CrGeS3 [R-3]; hybrid DFT (HSE06); calculated monolayer band gap: 2.63 eV
tetragonal Cu$_2$AgPS$_4$ [I$\bar{4}$2m, #121], native Ag interstitial, growth conditions giving the lowest defect formation energy; r²SCAN with HSE06 band edges (remark: further charges may be stable); charge-state +1 formation energy (E$_F$ at the VB maximum): 0.70 eV; charge-state 0 formation energy (E$_F$ at the VB maximum): 2.57 eV; charge-state -1 formation energy (E$_F$ at the VB maximum): 4.36 eV
tetragonal InPS$_4$ [I$\bar{4}$, #82], As-on-S substitution; r²SCAN with HSE06 band edges; photoluminescence linewidth at 300 K for recombination of a valence-band hole with the defect in charge state -1: 0.37 eV
LaAsO4 [I41/a], (112) surface, ending in O over O, O and O; DFT (r2SCAN); change in distance of the outermost O atoms from the slab midplane on relaxation: -0.24 Å
orthorhombic IrGd$_3$ [Pnma, #62], (001) surface plane, Ir-terminated, with Gd beneath; DFT (r2SCAN); local magnetic moment of the topmost Gd atoms: 7.32 Bohr magnetons
double perovskite WMgCa$_2$O$_6$, F-on-O substitution, reduced coordinates (0.26, 0.72, 0.45), position 4e; r²SCAN with HSE06 band edges (remark: further charges may be stable); charge-state transition level (+1/0) referenced to the VBM: 3.79 eV; charge-state transition level (+1/0) under the CBM: 1.05 eV
tetragonal Cd$_2$GeSiAs$_4$ [I$\bar{4}$, #82], O-on-As substitution, growth conditions giving the lowest defect formation energy; r²SCAN+rVV10 with HSE06 band edges; midgap formation energy: 2.43 eV
triclinic ZnBaP$_2$O$_7$ [P$\bar{1}$, #2], Zn vacancy; r²SCAN with HSE06 band edges; ZPL of the conduction-band-to-defect transition (initial charge state -1): 3.88 eV; lattice reorganization energy λ (e⁻ capture, initial q = -1): 1.46 eV; mean phonon energy E$_{ph}$ for capture of an electron by the -1 charge state: 75 meV; HR factor S, lower limit (e⁻ capture, charge state -1): 19.5; classical ΔE$_b$ for nonradiative electron capture at charge -1: 1.00 eV; photoluminescence peak energy for radiative recombination of a conduction-band electron with the defect in charge state -1: 2.42 eV
half-Heusler RuVSb, (111) surface plane, V-terminated, with Ru beneath, from the bulk band edges; hybrid DFT (HSE06); CBM depth below vacuum: 3.37 eV
CuAu-I ordered InGaAs2 [P-4m2], vacancy of As next to a vacancy of In, an ordered alloy; DFT (r2SCAN) (remark: v_In can rearrange into a lower defect); E$_b$ for $\mathrm{V_{As}}^{•}$ + $\mathrm{V_{In}}$′ ⇌ ($\mathrm{V_{As}}$-$\mathrm{V_{In}}$)$^{×}$ (isolated defects minus complex): 1.33 eV
orthorhombic CoMg$_4$La [Pmma, #51], (101) surface plane, terminated by half a layer of Mg, with La beneath; DFT (r2SCAN); surface energy: 0.82 J/m2
PtO2N2 [R-3m], F on O's site; r²SCAN+rVV10 with HSE06 band edges; emission FWHM at 300 K for electron capture in charge state +1: 0.43 eV
triclinic Mg$_2$B$_2$O$_5$, Al-on-Mg substitution, 2i site at (0.23, 0.21, 0.35), under the growth conditions most favorable for the defect; r²SCAN with HSE06 band edges; midgap formation energy: 0.09 eV
ZnNi4O8 [R-3m], (01-12) surface, ending in 2 O over ZnNi2; DFT (r2SCAN); electron work function: 5.97 eV
orthorhombic antiperovskite Ca$_3$AsN, (100) surface plane, Ca-terminated, with CaAsN beneath, from the bulk band edges; DFT (r2SCAN); CBM depth below vacuum: 0.64 eV
Sr3WO6 [R-3], C on O's site, site 18f at 0.03 0.18 0.41; r²SCAN with HSE06 band edges (remark: further charges may be stable); ZPL energy for hole capture by the +1 charge state: 2.54 eV; lattice relaxation energy for hole capture by the +1 charge state: 1.12 eV; PL peak position for radiative hole capture by the +1 charge state: 1.42 eV; photoluminescence linewidth at 300 K for recombination of a valence-band hole with the defect in charge state +1: 0.72 eV
wurtzite CdSe [P6$_3$mc, #186], Hf-on-Cd substitution, growth conditions giving the lowest defect formation energy; r²SCAN+rVV10 with HSE06 band edges (remark: further charges may be stable); midgap formation energy: 0.36 eV
NbP$_{0.267}$As$_{0.733}$ [I4$_1$md, #109], configurationally random alloy; DFT (r2SCAN); volume: 17.1 Å^3/atom
monoclinic ZrO2 [P21/c], C on O's site next to Mg on Zr's site; PBE0 (remark: the host may rearrange around C_O–Mg_Zr(+6); C_O–Mg_Zr(+6) may not be converged); charge-state transition level (+6/+4) referenced to the VBM: 0.81 eV
tetragonal SnCdCuAgSe$_4$ [I$\bar{4}$, #82], N-on-Se substitution, growth conditions giving the lowest defect formation energy; r²SCAN+rVV10 with HSE06 band edges; midgap formation energy: 3.47 eV
GeAt2 [P-3m1]; hybrid DFT (HSE06); calculated monolayer band gap: 2.12 eV
cubic Ba$_4$NaSb$_3$O$_{12}$ [Im$\bar{3}$m, #229], Mn-on-Sb substitution; r²SCAN with HSE06 band edges; emission FWHM at 300 K for electron capture in charge state 0: 0.70 eV
orthorhombic Ni$_2$SiO$_4$ [Pnma, #62], (110) surface plane, terminated by half a layer of Ni, with 2 O, SiO, O, Ni, half a layer of Ni and Ni beneath, from the bulk band edges; hybrid DFT (HSE06); VBM depth below vacuum: 5.17 eV
cubic ordered Cd$_{0.875}$Zn$_{0.125}$Te [F$\bar{4}$3m, #216], migration of the Te interstitial, path: the easiest; HSE06 on a learned potential's paths; migration barrier: 0.34 eV
trigonal ordered Cd$_{0.5}$Zn$_{0.5}$Se [P3m1, #156], Cr-on-Zn substitution; r²SCAN+rVV10 with HSE06 band edges; unpaired-electron count n$_{unp}$ at a net charge of +1: 3; unpaired-electron count n$_{unp}$ at a net charge of 0: 4
monoclinic Th$_2$NaK$_3$O$_6$ [C2/c, #15], Ho-on-Na substitution; DD-RSH-CAM (remark: further charges may be stable; 4f levels left out); charge-state transition level (+2/+1) referenced to the VBM: 6.28 eV; charge-state transition level (+2/+1) under the CBM: 0.78 eV
cubic Sc$_4$C$_3$ [I$\bar{4}$3d, #220], Mg-on-Sc substitution; hybrid DFT (HSE06); charge-state transition level (0/-1) referenced to the VBM: 0.00 eV; charge-state transition level (0/-1) under the CBM: 1.01 eV
tetragonal RuTa$_2$ [I4/mmm, #139], (101) surface plane, Ta-terminated, with Ru beneath; DFT (r2SCAN); surface energy: 2.92 J/m2
tetragonal VO$_5$P [P4/n, #85], F-on-O substitution, Wyckoff site 8g, x = 0.05, y = 0.73, z = 0.78; r²SCAN+rVV10 with HSE06 band edges (remark: further charges may be stable); ZPL energy for hole capture by the 0 charge state: 2.11 eV; lattice relaxation energy for hole capture by the 0 charge state: 0.83 eV; average phonon energy ⟨ħω⟩ for hole trapping at a defect of charge 0: 100 meV; lower bound on the Huang–Rhys factor S for hole capture in charge state 0: 8.3; classical barrier for nonradiative hole capture in charge state 0: 0.50 eV; PL peak position for radiative hole capture by the 0 charge state: 1.28 eV
CoPtO2 [R-3m], (01-12) surface, ending in O over CoPt; r²SCAN+U; change in distance of the outermost O atoms from the slab midplane on relaxation: -0.04 Å
ThI3Cl [C2/m]; r²SCAN+rVV10; calculated monolayer band gap: 2.82 eV; calculated E$_g$,dir (monolayer): 2.89 eV; calculated single-layer band gap including spin-orbit interaction: 2.67 eV
rhombohedral Sb$_3$Se$_4$ [R$\bar{3}$m, #166], (01$\bar{1}$2) surface plane, Se-terminated, with Se and Sb beneath; r²SCAN+rVV10; average surface stress (f$_{xx}$ + f$_{yy}$)/2 (positive in tension): 0.7 N/m